Within r2SCAN+rVV10, an O atom (bonded to H and C; accepting an H bond from N, donating an H bond to O) of intact adsorbed hexafluoroacetylacetone (enol) on TiN(111) with a complete NH monolayer at the would-be N positions (coverage 1.08 per nm²) (remark: an idealized termination; a bond of the surface opens) is found to have a bond length O-H of 0.99 Å, a bond length O-C of 1.36 Å, a hydrogen-bond length from H to its acceptor (accepted from N) of 2.22 Å, a hydrogen-bond length from H to its acceptor (donated to O) of 1.76 Å and a height above the adsorbate-free surface's top heavy atom of 3.1 Å.
A surface O atom (bonded to H and Ti, and to Ga of the adsorbate; donating an H bond to O; 0.1 Å below the adsorbate-free surface's top heavy atom) beside the adsorbed product of the step O-H* + GaMe3 → O-GaMe2* + CH4 on hydroxylated anatase TiO2(001), with 4.7 terminal OH per nm² (coverage 0.78 per nm²) was studied in r2SCAN+rVV10 (remark: the real surface's full reconstruction is left out; the product may have lower forms), where its bond length O-H equals 1.01 Å, its bond length O-Ti equals 1.86 Å, its bond length O-Ga (to the adsorbate) equals 2.05 Å and its hydrogen-bond length from H to its acceptor (donated to O) equals 1.53 Å.